DFT results

Q: What does mBEEF give for a (100)-oriented Ti₂Te surface (I4/mmm, #139) (t_film = 8.7 Å) (remark: doubtful: it includes the strain energy of another functional's geometry)?
A: The surface energy σ is 1.40 J m⁻².

Task: estimate the EAM (force field) result for Al₁₀PtNiTi₂ (I4/mmm, #139) (remark: doubtful: it relaxed to a cell whose proportions differ from the given one's by over 8%).
Answer: volume per atom 17.3 Å3/atom

Task: estimate the r²SCAN+SOC result for a neutral Ir vacancy (13-fold site) in Y5Ir4In (P4/mmm) (40-atom cell, from the pure elements) (remark: doubtful: it includes the strain energy of another functional's geometry).
Answer: formation energy 1.52 eV

Q: What does DFT-PBEsol give for germanium at the indium position in InAsS (P2₁/m, #11) (1/8 substitution)?
A: The energy of substitution is 0.94 eV.